We ran DFT (LDA) on ZrPd2In [P4/mmm] and found that its DOS near EF (about ±0.2 eV) is 0.621 states/eV per atom and its Fermi-surface average of vF is 3.654 10⁵ m/s. When FePt2 [I4/mmm] is calculated with LDA+SOC, the DOS near EF (about ±0.2 eV) is 0.912 states/eV per atom, the maximum atom-resolved spin moment is 2.725 μ_B and the maximum absolute site-resolved orbital moment m_orb is 0.063 μ_B. We ran DFT (LDA) on CaGa4(100) [I4/mmm] (8.6 Å film) and found that its DOS near EF (about ±0.2 eV) is 0.400 states/eV per atom. When the (100) surface of Ni3Al [Pmmn] (8.1 Å film) is calculated with HSE12s, the DOS near EF (about ±0.2 eV) is 0.545 states/eV per atom. We ran DFT-r2SCAN on Au5Cu2(100) [C2/c] (12.6 Å film) and found that its DOS near EF (about ±0.2 eV) is 0.273 states/eV per atom. When TaVGe(010) [Pnma] (3.4 Å film) is calculated with DFT-PBEsol, the DOS near EF (about ±0.2 eV) is 0.907 states/eV per atom. We ran DFT-PBEsol on a (110)-oriented film of MnCoPtGa (about 8 Å thick, with Ni for the outermost Co) and found that its DOS near EF (about ±0.2 eV) is 0.445 states/eV per atom, its electron spin polarization in an energy window around EF is 9.84 % and its maximum atom-resolved spin moment is 3.853 μ_B. When Ti6WIr5(010) [Cmmm] (6.4 Å film) is calculated with DFT-PBEsol, the DOS near EF (about ±0.2 eV) is 0.846 states/eV per atom. When MgLa2Al(110) [Fm-3m] (10.8 Å film) is calculated with DFT-HSE06, the DOS near EF (about ±0.2 eV) is 0.673 states/eV per atom. When Ag3CuAl3 [I4mm] is calculated with DFT-r2SCAN, the DOS near EF (about ±0.2 eV) is 0.247 states/eV per atom. When the (010) surface of NbV2C [Cmcm] (13.2 Å film) is calculated with vdW-DF3-opt1, the DOS near EF (about ±0.2 eV) is 0.763 states/eV per atom. We ran DFT-PBEsol on WCo(10-10) [P63/mmc] (12.4 Å film) and found that its DOS near EF (about ±0.2 eV) is 0.990 states/eV per atom. When HgAsP [R3m] is calculated with DFT-PBEsol, the DOS near EF (about ±0.2 eV) is 0.066 states/eV per atom, the G_VRH is 13.10 GPa, the Young's modulus (Voigt–Reuss–Hill average) is 33.47 GPa, the single-crystal elastic constant C11 is 91.57 GPa, the single-crystal elastic constant C12 is 22.62 GPa and the single-crystal elastic constant C13 is 15.37 GPa. When PtNi2Si4 [R-3m] is calculated with SCAN+rVV10, the DOS near EF (about ±0.2 eV) is 0.255 states/eV per atom. We ran WC on TlCoCl3 (thallium cobalt trichloride) [P63/mmc] and found that its DOS near EF (about ±0.2 eV) is 0.915 states/eV per atom, its electron spin polarization in an energy window around EF is -99.76 % and its maximum atom-resolved spin moment is 2.416 μ_B. When a (100)-oriented film of LaPdAuGe2 (about 9 Å thick (on the ordered crystal's own axes)) is calculated with DFT (LDA), the DOS near EF (about ±0.2 eV) is 0.646 states/eV per atom. When YNi2In(10-10) [P63/mmc] (3.8 Å film) is calculated with DFT (LDA), the DOS near EF (about ±0.2 eV) is 0.724 states/eV per atom. We ran DFT-PBEsol on Cs2UI6(10-10) [P-3m1] (14.3 Å film) (remark: doubtful) and found that its DOS near EF (about ±0.2 eV) is 1.270 states/eV per atom and its electron spin polarization in an energy window around EF is 100 %. We ran DFT (LDA) on YbHg2 [P6/mmm] and found that its DOS near EF (about ±0.2 eV) is 0.466 states/eV per atom and its Fermi-surface average of vF is 5.802 10⁵ m/s. When HfRuPdGa(100) [I-4m2] (10.5 Å film) is calculated with DFT-r2SCAN, the DOS near EF (about ±0.2 eV) is 0.508 states/eV per atom. When the (110) surface of Ti3Ta2Ru4Co [P4mm] (8.6 Å film) is calculated with DFT (LDA), the DOS near EF (about ±0.2 eV) is 0.749 states/eV per atom. We ran r2SCAN+D3(BJ) on a nanosheet of PdZrWSe6 [Cm] (1 layer) and found that its DOS near EF (about ±0.2 eV) is 0.275 states/eV per atom. We ran EV93 on the (110) surface of NbPtSi [Pnma] (6.6 Å film) and found that its DOS near EF (about ±0.2 eV) is 0.574 states/eV per atom. We ran DFT-r2SCAN on PrCu2Sn2 [P4/nmm] and found that its DOS near EF (about ±0.2 eV) is 1.520 states/eV per atom, its electron spin polarization in an energy window around EF is 73.24 % and its maximum atom-resolved spin moment is 2.351 μ_B. We ran DFT-PBEsol on PtPb2(100) [I4/mcm] (7.0 Å film) (remark: doubtful) and found that its DOS near EF (about ±0.2 eV) is 0.405 states/eV per atom. When a (001)-oriented film of TiPt4 (about 14 Å thick (on the ordered crystal's own axes)) is calculated with DFT-r2SCAN, the DOS near EF (about ±0.2 eV) is 0.816 states/eV per atom. When MgIn8(001) [I4/mmm] (9.8 Å film) is calculated with WC (remark: doubtful), the DOS near EF (about ±0.2 eV) is 0.390 states/eV per atom. We ran r2SCAN-L on Au3GaSn [P21/m] and found that its DOS near EF (about ±0.2 eV) is 0.344 states/eV per atom. When VMo3(010) [Immm] (10.9 Å film) is calculated with N12, the DOS near EF (about ±0.2 eV) is 0.855 states/eV per atom. We ran GAM on the (10-11) surface of FeNi6 [R-3] (12.3 Å film) and found that its DOS near EF (about ±0.2 eV) is 1.339 states/eV per atom, its electron spin polarization in an energy window around EF is -76.50 % and its maximum atom-resolved spin moment is 3.047 μ_B. We ran DFT (LDA) on Zr2N(10-10) [P-3m1] (5.6 Å film) and found that its DOS near EF (about ±0.2 eV) is 1.233 states/eV per atom. We ran DFT-PBEsol on NaCu4S4(11-20) [P-3m1] (7.5 Å film) and found that its DOS near EF (about ±0.2 eV) is 0.344 states/eV per atom.